HSE06 on r2SCAN+rVV10 geometries predicts that HfO2 (polar orthorhombic, Pca2_1) co-doped with Y on 12.5% and Ce on 6.25% of cation sites, with charge-compensating vacancies on 3.12% of the O sublattice (stress-free, one quasi-random Hf26Y4Ce2O62 cell, lowest unconstrained path found for polarization reversal in 32 formula units) (remark: not checked against measurements; the polar phase is strongly distorted) has a switching barrier of 71.2 meV per formula unit.
LAK on r2SCAN geometries gives an In atom (neighbours O at 2.08, 2.28, 2.31, 2.38 and 2.47 Å; nearest metal Zn at 2.92 Å; 2.24 Å from the defect) with the most spin in its sphere at an O vacancy holding two H (charge +1; as one H on metal and a hydroxyl; the missing O was bonded to 1 In and 2 Ga; nearest metals Ga at 2.0 Å, Ga at 2.2 Å, In at 2.3 Å, Zn at 2.9 Å and Zn at 3.0 Å) in amorphous InGaZnO4 (remark: not checked against measurements; a learned potential made the glass; it may ionize in a larger cell; the isotropic part lacks core polarization; this form is never the stable one in HSE06) an isotropic ¹¹⁵In hyperfine coupling of 6298 MHz, a principal ¹¹⁵In hyperfine value (smallest in size) of 6228 MHz, a principal ¹¹⁵In hyperfine value (middle in size) of 6230 MHz and a principal ¹¹⁵In hyperfine value (largest in size) of 6435 MHz.
HSE06-D3//r2SCAN+rVV10 predicts that SF4 on α-cristobalite SiO2(101) with 4.9 single silanols per nm² (coverage 0.61 per nm², intact) (remark: the same calculation in r2SCAN+rVV10 missed its lab check) has an adsorption energy (negative if bound) of -0.49 eV.
PBE0-D3(BJ)//ωB97X-D3(BJ) predicts that gaseous OsOCl3⁺ (triplet, cation of: trichlorooxoosmium) (remark: the singlet is spin-contaminated, so the true gap is probably about twice this) has an electronic energy of the singlet relative to the triplet of 0.20 eV.
RPBE ΔSCF on r2SCAN+rVV10 geometries gives a surface Ir atom (bonded to O and 9 Ir, and to O of the adsorbate; 1.2 Å below the adsorbate-free surface's top heavy atom; one of 3 alike) beside reacted N2O (split into N2 (on Ir) and O (on Ir)) on 0.25 ML O(fcc)/Ir(111)-(2×2) (coverage 0.98 per nm²) (remark: other products may be lower) a core-level Ir 4f7/2 binding energy (from the Fermi level, calibrated to one measured line) of 61.06 eV and a core-level Ir 4f7/2 binding-energy shift (relative to the substrate's own line) of 0.26 eV.
CCSD(T)//ωB97X-D3(BJ) gives the reaction WClBr3(g) → WBr3(g) + Cl(g) (remark: not checked against measurements) a bond dissociation energy at 0 K of 3.80 eV.
ωB97M-V/SMD//B3LYP-D4 with 12 explicit outer waters plus a DLPNO-CCSD(T) correction found without them predicts that [In(H2O)6]³⁺(aq) + C4H4O5²⁻(aq) ⇌ [In(C4H4O5)(H2O)3]⁺(aq) + 3 H2O (ligand, in any protonation state: L-malate) (remark: the same calculation in ωB97M-V/SMD missed its lab check; the method's mean absolute error on like measurements is 2.3 log units) has a log10 of the binding constant at 25 °C of 11.7.
LDA predicts that polar Pca2₁ HfO2 containing In on 18.8% of cation sites together with compensating O-site vacancies on 4.69% of O sites (stress-free, one quasi-random Hf26In6O61 cell, single domain, axis 1 the long one and 3 along the polarization as counted from fluorite) (remark: not checked against measurements; the polar phase is strongly distorted) has a piezoelectric constant e31 of 1.05 C/m², a piezoelectric constant e32 of -0.04 C/m², a piezoelectric constant e15 of 0.30 C/m² and a piezoelectric constant e24 of 0.94 C/m².
B2GP-PLYP-D3(BJ)//ωB97X-D3(BJ) gives the gas-phase dissociative electron attachment e⁻ + BCl(NMe2)2 → BCl(NMe2)⁻ + NMe2 (remark: not checked against measurements) a thermochemical threshold energy at 0 K of 4.27 eV.
r2SCAN with HSE06 band edges predicts that a S-on-O substitution in cuprite Cu2O (with the pure elements as reservoirs) (remark: not converged with the cell's size; not checked against measurements) has a formation energy with Fermi level in mid gap of 1.29 eV and a most stable charge with Fermi level in mid gap of 0.00 e.
RPBE//rev-vdW-DF2 predicts that AlH(N(CH3)3) adsorbed on Al/Co-terminated CoAl(110) (remark: the same calculation in rev-vdW-DF2 missed its lab check) has a formation energy (against Al(s), CH4(g), NH3(g) and H2(g)) of 1.59 eV.
harmonic transition-state theory on rev-vdW-DF2 gives the reaction CF2* → CF* + F* on Co(0001) (remark: this method missed its lab check on barriers) a log10 of the forward rate constant in s⁻¹ (200 °C) of 10.8, a log10 of the forward rate constant in s⁻¹ (300 °C) of 11.1, a log10 of the forward rate constant in s⁻¹ (400 °C) of 11.4 and a log10 of the backward rate constant in s⁻¹ (300 °C, per site at unit coverages) of 0.1.
r2SCAN+rVV10 gives the reaction HfCl4 → HfCl3* + Cl* at a full inhibitor layer of 1,2,4-triazole (bound by triazole → C2H3N3*; 2.7 per nm²), less one molecule per cell, on bare W(110) (1.48 nm² cell) (remark: not checked against measurements; an unconfirmed saddle) a transition-state energy (relative to the separated reactants) of -3.26 eV, an activation barrier (from the adsorbed state) of 0.13 eV and a shift of the transition-state energy by the inhibitor (inhibited less uninhibited surface, each at its best site) of -0.24 eV.
transition-state theory on optB88-vdW//r2SCAN+rVV10 predicts that the reaction [C4H9O3P]H* + MoO2Cl2 → [C4H9O3P]MoO2Cl* + HCl at a full inhibitor layer of butylphosphonic acid (bound by BuPO3H2 + OH* → PC4H10O3* + H2O; 3.4 per nm²) on amorphous TiO2 surface bearing 4.1 OH groups per nm² (1.46 nm² cell, gas at 10 Pa) (remark: not checked against measurements; a chelated product may be lower; from a constrained structure, not a true saddle; one patch of a glass that a learned potential made; the products lie above the transition state; the separated products may be too high; with estimated vibrations) has a log10 of the net rate per site in s⁻¹, ignoring competing reactions (250 °C) of -0.8, a log10 of the net rate per site in s⁻¹, ignoring competing reactions (400 °C) of -0.2 and a log10 of the net rate per site in s⁻¹, ignoring competing reactions (550 °C) of 0.2.
DD-RSH-CAM predicts that interstitial Ru in zinc-blende ZnSe (F-43m) (remark: a lower state may be missing; this method missed its lab check on levels) has an emission width at 300 K (hole capture at charge 0) of 0.37 eV.
r2SCAN-D4//ωB97X-D3(BJ) predicts that the gas-phase dissociative ionization e⁻ + Ru(CO)2(PMe3) → Ru(CO)2 + PMe3⁺ + 2 e⁻ (remark: not checked against measurements) has a thermochemical threshold energy at 0 K of 9.49 eV.
HSE06 gives tetragonal P42/nmc ZrO2 with Nd substituting 6.25% of the cation sites and charge-compensating vacancies on 1.56% of the O sites (stress-free, one quasi-random Zr30Nd2O63 cell) (remark: not checked against measurements) a shortest edge of the pseudocubic cell of 5.108 Å, a middle edge of the pseudocubic cell of 5.117 Å and a longest edge of the pseudocubic cell of 5.203 Å.
r2SCAN gives an O atom (bonded to 4 Zn; 3.04 Å from the defect) at an O vacancy holding one H (charge +1; as H on metal; the missing O was bonded to 2 Ga and 2 Zn; nearest metals Zn at 1.8 Å, Zn at 2.0 Å, Ga at 2.5 Å, Zn at 3.0 Å and Ga at 3.0 Å) in non-crystalline Ga-Zn oxide of metal composition Ga:Zn = 1:1 (remark: such values missed their lab check; a learned potential made the glass) a quadrupole coupling C_Q of ¹⁷O of -0.65 MHz and a field-gradient asymmetry η of 0.43.
PBEsol predicts that a B-on-Mg substitution in MgO (Fm-3m) (charge -1, B relaxed off the site) has a distance from B to O (the nearest O among the neighbors of B and of its starting site) of 1.40 Å, a stretching force constant between B and O (the nearest O among the neighbors of B and of its starting site) of 19.3 eV/Å², a distance from B to O (the 2nd to 5th nearest O among the neighbors of B and of its starting site) of 2.35 Å, a stretching force constant between B and O (the 2nd to 5th nearest O among the neighbors of B and of its starting site) of 0.7 eV/Å², a distance from B to O (the 6th nearest O among the neighbors of B and of its starting site) of 2.87 Å and a stretching force constant between B and O (the 6th nearest O among the neighbors of B and of its starting site) of 1.2 eV/Å².
TASK predicts that a Si dangling bond (Si_3≡Si•) with added Cl near the Al2O3/Si(001) interface (0.9 Å into the Si from interface 1, the upper (001) face of Si against Al2O3) (remark: one site in one model; one charge is only metastable; a lower structure may be missing; the passivant doesn't stay bonded at the defect; the defect moves or rebonds away from this site; the same calculation in HSE06 missed its lab check) has a transition level above valence band of Si (-1/-2) of 1.14 eV.
transition-state theory on r2SCAN+rVV10 gives the etch step HF(g) → F (on 2 Cu) + H (on 3 Cu) (HF breaking its H-F bond) on clean Cu(110) (1.08 nm² cell) (remark: not checked against measurements) a log10 of the rate of crossing the barrier in s⁻¹ (from the gas at 1 Torr, per free site, 25 °C) of 5.1, a log10 of the rate of crossing the barrier in s⁻¹ (from the gas at 1 Torr, per free site, 250 °C) of 4.3, a log10 of the rate of crossing the barrier in s⁻¹ (from the gas at 1 Torr, per free site, 600 °C) of 4.1, a log10 of the rate constant of crossing the barrier in s⁻¹ (from the adsorbed state, 25 °C) of 8.3, a log10 of the rate constant of crossing the barrier in s⁻¹ (from the adsorbed state, 250 °C) of 9.9 and a log10 of the rate constant of crossing the barrier in s⁻¹ (from the adsorbed state, 600 °C) of 10.8.
PBEsol on HSE06 geometries predicts that the As–vacancy complex (As_N–V_Ga) in α-GaN (charge -2, spin 1/2, about Cs symmetry, nucleus: Ga with 4 N at 1.94 to 1.95 Å, 5.41 Å from the atom with the most spin, mean of 2 alike) (remark: the isotropic part lacks core polarization) has an isotropic ⁶⁹Ga hyperfine coupling a of 18.3 MHz and an axial ⁶⁹Ga hyperfine coupling b (A∥ = a + 2b) of 1.57 MHz.
transition-state theory on r2SCAN+rVV10 predicts that the reaction Si-H* + MoOF4 → Si-F* + MoHOF3 on Si(100)-2×1:H, with a single H on every dimer atom (1.18 nm² cell, gas at 10 Pa) (remark: this method missed its lab check on sticking probabilities; an electron probably moves on adsorption) has a log10 of the net rate per site in s⁻¹, ignoring competing reactions (150 °C) of -5.3, a log10 of the net rate per site in s⁻¹, ignoring competing reactions (250 °C) of -4.2, a log10 of the net rate per site in s⁻¹, ignoring competing reactions (350 °C) of -3.5 and a log10 of the net rate per site in s⁻¹, ignoring competing reactions (450 °C) of -2.9.
ωB97M-V//ωB97X-D3(BJ) predicts that gaseous TaH2F2⁻ (anion of: difluorodihydridotantalum) (remark: a ground state's spin is unsure) has a ground-state spin multiplicity of 1.